Computed values

FrTl₂Cl₃ in I4/mmm was studied in r²SCAN+SOC (remark: doubtful: it includes the strain energy of another functional's geometry), where its heat of formation equals -1.41 eV/atom.